Formula	Space group	Functional	Remark	Magnetic moment [μB per atom]
Li2ZnTeSe	P3m1, #156	DFT-r2SCAN	-	0.00
Zr3Ir2PtAl3 intermetallic	P-62m, #189	DFT-PBEsol	-	0.00
Li2UO4 (lithium uranium oxide)	Pbam, #55	DFT-r2SCAN	-	0.00
Sn3WO6 (tin tungsten oxide)	R3, #146	DFT-PBE	-	0.00
Ni2PdCd2Zn intermetallic	P4/mmm, #123	DFT-r2SCAN	-	0.00
CaCd2As2 (calcium cadmium arsenide)	P-3m1, #164	DFT-HSE06	-	0.00
Mo2TeSe3	P3m1, #156	optB86b-vdW	-	0.00
Sr2ScO2(AsO4)	Cmc2_1, #36	DFT-r2SCAN	-	0.00
needle-like SrHfSe3	-	r²SCAN+rVV10	-	0.00
Ti2CN	R-3m, #166	r²SCAN+rVV10	-	0.00
LiBe2(BO3)F2	Ccc2	r²SCAN+rVV10	-	0.00
MnGe3Te4	R3m	DFT-r2SCAN	-	0.00
NaCaFeF6 (sodium calcium iron fluoride)	P3, #143	DFT-r2SCAN	-	0.00
Li2SnBi intermetallic	P4/mmm, #123	DFT-PBEsol	-	0.00
CeCo6Ni6B6	R-3m	DFT-r2SCAN	the magnetic order is undecided	0.31
Hf3Zr3ReBi2 intermetallic	P-62m, #189	DFT-r2SCAN	-	0.00
6H-PbI2	-	vdW-DF3-opt2	-	0.00
SrLaOs2N4 (strontium lanthanum osmium nitride)	I4/mmm, #139	DFT-PBEsol	-	0.00
Mo2BTeSe4	P3m1	r²SCAN+D4	-	0.00
Zr4NiSi (zirconium nickel silicide)	P4/mcc, #124	DFT-r2SCAN	-	0.11
Hf3IrAu2Al3 intermetallic	P-62m, #189	DFT-r2SCAN	-	0.00
MgZnAs4	F222	DFT-HSE06	-	0.00
KV3O6(SeO3)(TeO3)	P6_3, #173	DFT-r2SCAN	-	0.00
BaHoNi2O6 (barium holmium nickel oxide)	P4/mmm, #123	DFT-r2SCAN	4f moments left out	0.10
Y2ThC3 (yttrium thorium carbide)	P-3m1, #164	DFT-r2SCAN	the magnetic order is undecided	0.30
LiWSiN3	P63mc	DFT-r2SCAN	-	0.00
CsCl-type ThTe	-	r²SCAN+rVV10	-	0.00
ScMoC2 (scandium molybdenum carbide)	Cmcm, #63	DFT-r2SCAN	-	0.00
Ru2Os6B10H	P-3m1, #164	DFT-r2SCAN	-	0.00
Li2CeMoN4 (lithium cerium molybdenum nitride)	I-42m, #121	DFT-r2SCAN	-	0.00
Na2TlAlS4 (sodium thallium aluminum sulfide)	I-4, #82	DFT-HSE06	-	0.00
HfZrSe2S4	Pm, #6	r²SCAN+rVV10	-	0.00